Computed values

Within RPBE//rev-vdW-DF2, the reaction Al(dmap)Cl* → AlCl* + dmap* on Al/Ni-terminated NiAl(110) (dmap: 1-dimethylamino-2-propoxide) (remark: DFT didn't follow the whole path) is found to have a reaction barrier measured from the adsorbed reactant of 1.39 eV.
Within optB88-vdW//rev-vdW-DF2, N(CH$_{3}$)$_{2}$* → CH$_{3}$NCH$_{2}$* + H* on Cu(111) (remark: the same calculation in rev-vdW-DF2 missed its lab check) is found to have a reaction barrier measured from the adsorbed reactant of 1.05 eV.